Calculated properties

reaction WCl5(g) + 5/2 H2(g) → W(s) + 5 HCl(g) by rev-vdW-DF2 (remark: this method missed its lab check, putting depositions too far uphill) => reaction energy without zero-point or thermal corrections 0.70 eV, Δ_rG at 200 °C, p_i = 1 bar for every gas -0.30 eV, Δ_rG at 300 °C, p_i = 1 bar for every gas -0.51 eV, Δ_rG at 400 °C, p_i = 1 bar for every gas -0.72 eV
the reaction Ti(C6H6)2(g) + 2 SiH4(g) → TiSi2(s) + C6H6(g) + 3 C2H4(g) + H2(g) by rev-vdW-DF2 (remark: this method missed its lab check, putting depositions too far uphill) => reaction energy without zero-point or thermal corrections -1.26 eV, Δ_rG at 200 °C, p_i = 1 bar for every gas -2.41 eV, Δ_rG at 300 °C, p_i = 1 bar for every gas -2.71 eV, Δ_rG at 400 °C, p_i = 1 bar for every gas -3.01 eV
reaction Ni(Me-amd)2(g) + 2 N2H4(g) → Ni(s) + 8 HCN(g) + 9 H2(g), Me-amd: N,N'-dimethylacetamidinate by r2SCAN+rVV10//rev-vdW-DF2 (remark: this method missed its lab check, putting depositions too far uphill) => reaction energy without zero-point or thermal corrections 12.89 eV, Δ_rG at 200 °C, p_i = 1 bar for every gas 1.18 eV, Δ_rG at 300 °C, p_i = 1 bar for every gas -0.75 eV, Δ_rG at 400 °C, p_i = 1 bar for every gas -2.69 eV
reaction Cu(acac)2(g) + H2(g) → Cu(s) + Hacac(g) + CH3CCH(g) + CH2CO(g) + H2O(g), Hacac: acetylacetone (enol), acac: acetylacetonate by r2SCAN+rVV10//rev-vdW-DF2 (remark: this method missed its lab check, putting depositions too far uphill) => reaction energy without zero-point or thermal corrections 2.54 eV, Δ_rG at 200 °C, p_i = 1 bar for every gas 0.71 eV, Δ_rG at 300 °C, p_i = 1 bar for every gas 0.34 eV, Δ_rG at 400 °C, p_i = 1 bar for every gas -0.01 eV
reaction MoO2I2(g) + 2 NH3(g) → Mo(s) + H2(g) + I2(g) + N2(g) + 2 H2O(g) by r2SCAN+rVV10//rev-vdW-DF2 (remark: this method missed its lab check, putting depositions too far uphill) => reaction energy without zero-point or thermal corrections 2.49 eV, Δ_rG at 200 °C, p_i = 1 bar for every gas 1.07 eV, Δ_rG at 300 °C, p_i = 1 bar for every gas 0.83 eV, Δ_rG at 400 °C, p_i = 1 bar for every gas 0.59 eV